Task: estimate the PBEsol result for HfTiN(010) (Cmmm, No. 65) (7.5 Å film).
Answer: DOS near EF (about ±0.2 eV) 0.931 states/eV per atom

Q: What does PBE+D3(BJ) give for In₂SeS (P3̄m1, No. 164)?
A: The a-axis length is 3.956 angstrom, the cell length c is 16.46 angstrom, the mass density is 5.072 g/cm^3, the average nearest-neighbor distance is 2.598 angstrom and the mean interlayer distance is 8.229 angstrom.

Task: estimate the Stillinger-Weber (force field) result for Zn3SSeTe (P3m1).
Answer: volume 23.9 Å³ per atom

Task: estimate the PBE result for KNaLa2Sn4O12 (Pmm2).
Answer: electron effective mass 0.20 m_0

Q: What does SevenNet-l3i5 (machine-learned potential) give for TaNbN₂(100) (Imm2, No. 44) (5.9 Å film)?
A: The surface energy per unit area is 2.79 J m⁻².

Task: estimate the PBEsol result for the (110) surface of tetragonal WSi2 (I4/mmm) (9.0 Å film).
Answer: calculated band gap 0.00 eV
As measured, WSi2 (hexagonal, P6222) has a band gap of 0.4 eV (film, thermal gap from intrinsic region above 800 K, metastable phase, sheet resistivity vs temperature).

Task: estimate the r2SCAN+D3(BJ) result for Pb2SnSiCl12 (C2) (remark: doubtful: it includes the strain energy of another functional's geometry).
Answer: formation energy -1.26 eV/atom

Task: estimate the PBE+D3(BJ) result for Ga₄TeSeS₂ (P3m1, No. 156).
Answer: a-axis length 3.776 angstrom and cell length c 15.85 angstrom